{"compound": "Al(CH3)3 adsorbed on Al/Ni-terminated NiAl(110) precovered with 1.2 iPr-dad per nm²", "system": "1.64 nm² cell, iPr-dad: 1,4-diisopropyl-1,4-diazabutadiene", "method": "rev-vdW-DF2", "net Bader charge of the adsorbate [e]": -0.15, "work function change upon adsorption, ΔΦ [eV]": 0.26, "ω_max of the adsorbate (harmonic) [1/cm]": 3005}
{"compound": "AlH(CH3)2 adsorbed on Al-terminated θ-CuAl2(001) precovered with 2.2 Me-amd per nm²", "system": "1.83 nm² cell, Me-amd: N,N'-dimethylacetamidinate", "method": "rev-vdW-DF2", "remark": "the layer has a lower arrangement that the search missed", "net Bader charge of the adsorbate [e]": -0.54, "work function change upon adsorption, ΔΦ [eV]": 0.20, "ω_max of the adsorbate (harmonic) [1/cm]": 3021}
{"compound": "OH adsorbed on Ir(111) precovered with 7.8 CO per nm²", "system": "1.03 nm² cell", "method": "rev-vdW-DF2", "net Bader charge of the adsorbate [e]": -0.42, "work function change upon adsorption, ΔΦ [eV]": 0.00, "ω_max of the adsorbate (harmonic) [1/cm]": 3635}
{"compound": "SiH2Cl(ads) on NiSi2(111) with Si termination and a precoverage of 15.6 Si/nm²", "system": "lateral cell area: 1.15 nm²", "method": "rev-vdW-DF2", "remark": "the surface itself rearranges; the layer rearranges into a lower form than its reference", "net Bader charge of the adsorbate [e]": 0.00, "work function change upon adsorption, ΔΦ [eV]": -0.19, "ω_max of the adsorbate (harmonic) [1/cm]": 2164}
{"compound": "atomic Cl adsorbed on Ni/Si-terminated NiSi(111) precovered with 2.6 PF3 per nm²", "system": "1.16 nm² cell", "method": "rev-vdW-DF2", "net Bader charge of the adsorbate [e]": -0.73, "work function change upon adsorption, ΔΦ [eV]": 0.07, "ω_max of the adsorbate (harmonic) [1/cm]": 309}
{"compound": "CH3 on O/Ru(0001) at an O precoverage of 5.9 atoms/nm²", "system": "lateral cell area: 1.02 nm²", "method": "rev-vdW-DF2", "net Bader charge of the adsorbate [e]": -0.22, "work function change upon adsorption, ΔΦ [eV]": -0.37, "ω_max of the adsorbate (harmonic) [1/cm]": 2973}
{"compound": "N adatom on Rh(111) precovered with 3.0 CH2CHCH2 per nm²", "system": "lateral cell area: 1.01 nm²", "method": "rev-vdW-DF2", "net Bader charge of the adsorbate [e]": -0.71, "work function change upon adsorption, ΔΦ [eV]": 0.13, "ω_max of the adsorbate (harmonic) [1/cm]": 522}
{"compound": "(CH3)3CNH2(ads) on CH2CHCHCH2-precovered Mo(110) with a CH2CHCHCH2 areal density of 1.8 × 10^14 cm⁻²", "system": "lateral cell area: 1.12 nm²", "method": "rev-vdW-DF2", "remark": "the layer has a lower arrangement that the search missed", "net Bader charge of the adsorbate [e]": -0.03, "work function change upon adsorption, ΔΦ [eV]": -0.67, "ω_max of the adsorbate (harmonic) [1/cm]": 3323}
{"compound": "SiHI2 on PF3-precovered (4.0 nm⁻²) Si-terminated tetragonal MoSi2(112)", "system": "lateral cell area: 1.24 nm²", "method": "rev-vdW-DF2", "remark": "the layer rearranges into a lower form than its reference; an adsorbed state may be short-lived; the layer has a lower arrangement that the search missed; the search may have missed a lower arrangement of the layer", "net Bader charge of the adsorbate [e]": -0.18, "work function change upon adsorption, ΔΦ [eV]": 0.39, "ω_max of the adsorbate (harmonic) [1/cm]": 2139}